Calculated properties

Crystal, Space group, Functional, Result
La-Rh-Zn-Ga compound La2RhZn4Ga3, "P-4m2, #115", DFT (r2SCAN), plasma frequency 4.01 eV; Fermi-surface rms average of v_F 5.28 ×10⁵ m/s; ρλ 17.5 ×10⁻¹⁶ Ω m²; plasma frequency along the direction where it is lowest 3.44 eV; highest plasma frequency ω_p in any direction 4.26 eV; product of bulk resistivity and mean free path (ρ_0λ) along the optimal axis 15.9 ×10⁻¹⁶ Ω m²
Sr-Ca-Sn compound SrCa2Sn4, "C2/c, #15", DFT (r2SCAN), plasma frequency 1.09 eV; Fermi-surface rms average of v_F 2.68 ×10⁵ m/s; ρλ 122 ×10⁻¹⁶ Ω m²; plasma frequency along the direction where it is lowest 1.03 eV; highest plasma frequency ω_p in any direction 1.17 eV; product of bulk resistivity and mean free path (ρ_0λ) along the optimal axis 112 ×10⁻¹⁶ Ω m²
Ba3Sr2Ca2, C2/m, DFT (r2SCAN), plasma frequency 0.57 eV; Fermi-surface rms average of v_F 1.73 ×10⁵ m/s; ρλ 288 ×10⁻¹⁶ Ω m²; plasma frequency along the direction where it is lowest 0.44 eV; highest plasma frequency ω_p in any direction 0.70 eV; product of bulk resistivity and mean free path (ρ_0λ) along the optimal axis 215 ×10⁻¹⁶ Ω m²
CuPdPtSe4 (copper palladium platinum selenide), "Imma, #74", DFT (r2SCAN), plasma frequency 2.76 eV; Fermi-surface rms average of v_F 3.49 ×10⁵ m/s; ρλ 24.4 ×10⁻¹⁶ Ω m²; plasma frequency along the direction where it is lowest 2.67 eV; highest plasma frequency ω_p in any direction 2.86 eV; product of bulk resistivity and mean free path (ρ_0λ) along the optimal axis 23.1 ×10⁻¹⁶ Ω m²
La3Si4 (lanthanum silicide), "Cmcm, #63", DFT (r2SCAN), plasma frequency 2.52 eV; Fermi-surface rms average of v_F 3.77 ×10⁵ m/s; ρλ 31.2 ×10⁻¹⁶ Ω m²; plasma frequency along the direction where it is lowest 1.91 eV; highest plasma frequency ω_p in any direction 3.29 eV; product of bulk resistivity and mean free path (ρ_0λ) along the optimal axis 18.0 ×10⁻¹⁶ Ω m²
Sr2Pd6AlSi, C2/m, DFT (r2SCAN), plasma frequency 3.32 eV; Fermi-surface rms average of v_F 5.09 ×10⁵ m/s; ρλ 25.0 ×10⁻¹⁶ Ω m²; plasma frequency along the direction where it is lowest 2.94 eV; highest plasma frequency ω_p in any direction 3.83 eV; product of bulk resistivity and mean free path (ρ_0λ) along the optimal axis 19.5 ×10⁻¹⁶ Ω m²
La3Pt4Sb4 (lanthanum platinum antimonide), "Immm, #71", DFT (r2SCAN), plasma frequency 2.40 eV; Fermi-surface rms average of v_F 4.28 ×10⁵ m/s; ρλ 38.7 ×10⁻¹⁶ Ω m²; plasma frequency along the direction where it is lowest 1.27 eV; highest plasma frequency ω_p in any direction 2.80 eV; product of bulk resistivity and mean free path (ρ_0λ) along the optimal axis 28.3 ×10⁻¹⁶ Ω m²
Nb-Pt-Zn compound NbPt3Zn2, "P4/mmm, #123", DFT (r2SCAN), plasma frequency 5.83 eV; Fermi-surface rms average of v_F 7.54 ×10⁵ m/s; ρλ 11.9 ×10⁻¹⁶ Ω m²; plasma frequency along the direction where it is lowest 5.78 eV; highest plasma frequency ω_p in any direction 5.91 eV; product of bulk resistivity and mean free path (ρ_0λ) along the optimal axis 11.7 ×10⁻¹⁶ Ω m²
Ni5SbSe2, "I4/mmm, #139", r2SCAN+rVV10, plasma frequency 3.52 eV; Fermi-surface rms average of v_F 3.34 ×10⁵ m/s; ρλ 13.7 ×10⁻¹⁶ Ω m²; plasma frequency along the direction where it is lowest 1.42 eV; highest plasma frequency ω_p in any direction 4.19 eV; product of bulk resistivity and mean free path (ρ_0λ) along the optimal axis 9.68 ×10⁻¹⁶ Ω m²
HfZrPd2Ag2In2, "P-4m2, #115", DFT (r2SCAN), plasma frequency 4.04 eV; Fermi-surface rms average of v_F 5.70 ×10⁵ m/s; ρλ 17.7 ×10⁻¹⁶ Ω m²; plasma frequency along the direction where it is lowest 3.94 eV; highest plasma frequency ω_p in any direction 4.08 eV; product of bulk resistivity and mean free path (ρ_0λ) along the optimal axis 17.5 ×10⁻¹⁶ Ω m²
LaNiRhSi2, I-4m2, DFT (r2SCAN), plasma frequency 4.27 eV; Fermi-surface rms average of v_F 4.71 ×10⁵ m/s; ρλ 13.8 ×10⁻¹⁶ Ω m²; plasma frequency along the direction where it is lowest 3.77 eV; highest plasma frequency ω_p in any direction 5.13 eV; product of bulk resistivity and mean free path (ρ_0λ) along the optimal axis 10.7 ×10⁻¹⁶ Ω m²
Zr-Mo-Pd compound Zr4MoPd3, "P4/mmm, #123", DFT (r2SCAN), plasma frequency 4.47 eV; Fermi-surface rms average of v_F 3.89 ×10⁵ m/s; ρλ 10.3 ×10⁻¹⁶ Ω m²; plasma frequency along the direction where it is lowest 3.98 eV; highest plasma frequency ω_p in any direction 4.69 eV; product of bulk resistivity and mean free path (ρ_0λ) along the optimal axis 9.37 ×10⁻¹⁶ Ω m²
SrLa4Al5, P4/mmm, DFT (r2SCAN), plasma frequency 3.00 eV; Fermi-surface rms average of v_F 4.52 ×10⁵ m/s; ρλ 30.2 ×10⁻¹⁶ Ω m²; plasma frequency along the direction where it is lowest 2.53 eV; highest plasma frequency ω_p in any direction 3.21 eV; product of bulk resistivity and mean free path (ρ_0λ) along the optimal axis 25.5 ×10⁻¹⁶ Ω m²
Sc-Hf-Ag compound Sc2Hf2Ag, "I4/mmm, #139", DFT (r2SCAN), plasma frequency 3.28 eV; Fermi-surface rms average of v_F 3.06 ×10⁵ m/s; ρλ 15.5 ×10⁻¹⁶ Ω m²; plasma frequency along the direction where it is lowest 2.72 eV; highest plasma frequency ω_p in any direction 3.53 eV; product of bulk resistivity and mean free path (ρ_0λ) along the optimal axis 13.8 ×10⁻¹⁶ Ω m²
Mg2Pd6B (magnesium palladium boride), "P4/mmm, #123", DFT (r2SCAN), plasma frequency 4.37 eV; Fermi-surface rms average of v_F 5.90 ×10⁵ m/s; ρλ 16.7 ×10⁻¹⁶ Ω m²; plasma frequency along the direction where it is lowest 3.93 eV; highest plasma frequency ω_p in any direction 5.13 eV; product of bulk resistivity and mean free path (ρ_0λ) along the optimal axis 12.2 ×10⁻¹⁶ Ω m²
Sr-Pt-Ag-Ga compound Sr2Pt4AgGa3, "P-4m2, #115", DFT (r2SCAN), plasma frequency 3.81 eV; Fermi-surface rms average of v_F 5.09 ×10⁵ m/s; ρλ 18.4 ×10⁻¹⁶ Ω m²; plasma frequency along the direction where it is lowest 3.62 eV; highest plasma frequency ω_p in any direction 4.17 eV; product of bulk resistivity and mean free path (ρ_0λ) along the optimal axis 17.4 ×10⁻¹⁶ Ω m²
HfAuZn3, Pnma, DFT (r2SCAN), plasma frequency 3.51 eV; Fermi-surface rms average of v_F 4.65 ×10⁵ m/s; ρλ 20.1 ×10⁻¹⁶ Ω m²; plasma frequency along the direction where it is lowest 2.73 eV; highest plasma frequency ω_p in any direction 4.48 eV; product of bulk resistivity and mean free path (ρ_0λ) along the optimal axis 14.1 ×10⁻¹⁶ Ω m²
Ba-Ir-Ga compound BaIrGa3, "P-1, #2", DFT (r2SCAN), plasma frequency 1.43 eV; Fermi-surface rms average of v_F 2.97 ×10⁵ m/s; ρλ 81.2 ×10⁻¹⁶ Ω m²; plasma frequency along the direction where it is lowest 1.16 eV; highest plasma frequency ω_p in any direction 1.70 eV; product of bulk resistivity and mean free path (ρ_0λ) along the optimal axis 59.4 ×10⁻¹⁶ Ω m²
Ti-Rh-Ir compound Ti4Rh3Ir, "P4/mmm, #123", DFT (r2SCAN), plasma frequency 5.17 eV; Fermi-surface rms average of v_F 3.63 ×10⁵ m/s; ρλ 7.55 ×10⁻¹⁶ Ω m²; plasma frequency along the direction where it is lowest 4.61 eV; highest plasma frequency ω_p in any direction 6.15 eV; product of bulk resistivity and mean free path (ρ_0λ) along the optimal axis 5.80 ×10⁻¹⁶ Ω m²
Fe4Ru8Ga3Ge (iron ruthenium gallium germanide), "R-3m, #166", DFT (r2SCAN), plasma frequency 3.88 eV; Fermi-surface rms average of v_F 3.85 ×10⁵ m/s; ρλ 13.5 ×10⁻¹⁶ Ω m²; plasma frequency along the direction where it is lowest 2.41 eV; highest plasma frequency ω_p in any direction 4.43 eV; product of bulk resistivity and mean free path (ρ_0λ) along the optimal axis 10.4 ×10⁻¹⁶ Ω m²
Sr-Mg-Pd compound SrMg3Pd, "Pm-3m, #221", DFT (r2SCAN), plasma frequency 4.31 eV; Fermi-surface rms average of v_F 5.55 ×10⁵ m/s; ρλ 16.5 ×10⁻¹⁶ Ω m²; spin polarization P of the electric current 21 %
Y-Pd-Cu compound Y4Pd3Cu, "Pmm2, #25", DFT (r2SCAN), plasma frequency 4.15 eV; Fermi-surface rms average of v_F 4.75 ×10⁵ m/s; ρλ 14.7 ×10⁻¹⁶ Ω m²; plasma frequency along the direction where it is lowest 3.11 eV; highest plasma frequency ω_p in any direction 4.97 eV; product of bulk resistivity and mean free path (ρ_0λ) along the optimal axis 10.7 ×10⁻¹⁶ Ω m²
Hf4AlC2O, P-6m2, DFT (r2SCAN), plasma frequency 2.99 eV; Fermi-surface rms average of v_F 4.13 ×10⁵ m/s; ρλ 24.3 ×10⁻¹⁶ Ω m²; plasma frequency along the direction where it is lowest 2.09 eV; highest plasma frequency ω_p in any direction 3.35 eV; product of bulk resistivity and mean free path (ρ_0λ) along the optimal axis 19.6 ×10⁻¹⁶ Ω m²
Ag4InSb, F-43m, DFT (r2SCAN), plasma frequency 5.50 eV; Fermi-surface rms average of v_F 8.45 ×10⁵ m/s; ρλ 15.2 ×10⁻¹⁶ Ω m²